DFT results

Crystal & Space group & Case & Theory & Result \\
\hline
cubic Ag2SeBr6 & Fm-3m & - & SCAN & computed lowest direct bandgap 1.419 eV \\
tetragonal SnFCl & P4/nmm & at the lattice parameters of PbFCl & DFT (LDA) & computed lowest direct bandgap 2.609 eV \\
tetragonal SnSiO4 & I-4 & at the lattice parameters of GeSiO4 & DFT-PBEsol & frequency of the lowest Γ-point optical mode (negative values denote imaginary frequencies) 140.0 cm-1; mean clamped-ion dielectric constant 2.882; orientationally averaged refractive index in the long-wavelength limit 1.698; ne − no 0.018 \\
monoclinic Zr2SiC3 & Cm & - & PET-OMat-S (machine-learned potential) & cell volume per atom 12.4 Å3/atom \\
Ti2CoPtSi2 & P21/m & - & DFT-PBE & D(E) averaged from about 0.4 eV below to about 0.4 eV above EF 0.650 states/eV per atom \\
tetragonal AlCuCs2I6 & P4/mmm & - & PET-OMAD-S (machine-learned potential) & frequency of the lowest Γ-point optical mode (negative values denote imaginary frequencies) -87.84 cm-1 \\
orthorhombic Pb4C3Ge & Amm2 & ε_biax = -2% in the (010) plane & DFT (r2SCAN) & length of lattice vector a 3.796 Å; lattice constant b 8.110 Å; unit-cell edge length c 11.12 Å; density ρ 9.093 g/cm^3; mean distance to the closest neighbouring atom 2.350 Å; minimum first-shell distance around C 2.287 Å \\
zincblende SiSn & - & - & GW (G0W0@PBE) & computed energy gap 0.90 eV \\